First-principles data

Task: estimate the transition-state theory on HSE06-D3(BJ)//r²SCAN+rVV10 with a CCSD(T) cluster correction result for the etch step (*O)2SiF2 + CHF3(g) → (*O)SiF3 + *OCHF2 (CHF3 breaking the Si-O back bond; once the site has reacted with 1 HF) on a-SiO2 (4.1 F/nm²) (Si site with initial bond lengths Si-F 1.56, 1.57 Å and Si-O 1.60, 1.60 Å, breaking the 1.60 Å bond, 1.45 nm² cell) (remark: r2SCAN+rVV10 missed its lab check on barriers; one patch of a glass that a learned potential made; one site of one small amorphous model; the surface is metastable, as it has a lower form).
Answer: log10 of the forward rate per vacant site (s⁻¹) from the gas at a reactant partial pressure of 1 Torr and 25 °C -42.0, log10 of the forward rate per vacant site (s⁻¹) from the gas at a reactant partial pressure of 1 Torr and 250 °C -23.4, log10 of the forward rate per vacant site (s⁻¹) from the gas at a reactant partial pressure of 1 Torr and 600 °C -13.3, log10 of the rate constant in s⁻¹ for passage from the adsorbed state through the TS at 25 °C -34.9, log10 of the rate constant in s⁻¹ for passage from the adsorbed state through the TS at 250 °C -14.8 and log10 of the rate constant in s⁻¹ for passage from the adsorbed state through the TS at 600 °C -4.0